orthorhombic Rh2Mo (space group Immm) by r2SCAN meta-GGA -> lowest optical phonon frequency at Γ (imaginary shown as negative) 135.8 cm^-1
cubic GaPt2Mn (space group Fm-3m) by HSE06 hybrid DFT -> lowest optical phonon frequency at Γ (imaginary shown as negative) 80.81 cm^-1
cubic InPdAgSc (space group F-43m) by HSE06 hybrid DFT -> lowest optical phonon frequency at Γ (imaginary shown as negative) 79.96 cm^-1
monoclinic HgAg2SiOTe3 (space group Cm) by HSE06 hybrid DFT -> lowest optical phonon frequency at Γ (imaginary shown as negative) 21.98 cm^-1
tetragonal NbTl2KSe4 (space group I-42m) by DFT (PBEsol) -> lowest optical phonon frequency at Γ (imaginary shown as negative) 26.80 cm^-1, average high-frequency dielectric constant 7.393, static refractive index n(0) averaged over directions 2.719, optical birefringence (extraordinary minus ordinary) -0.429
rhombohedral BSiAsN4 (space group R3) by PET-OMat-S (machine-learned potential) -> lowest optical phonon frequency at Γ (imaginary shown as negative) 154.4 cm^-1
tetragonal WSi (space group P4/nmm) by DFT (PBEsol) -> lowest optical phonon frequency at Γ (imaginary shown as negative) 171.4 cm^-1
tetragonal AlInNa2Se4 (space group I-4), in the unit cell of Ag2InAlSe4 by HSE06 hybrid DFT -> lowest optical phonon frequency at Γ (imaginary shown as negative) 31.32 cm^-1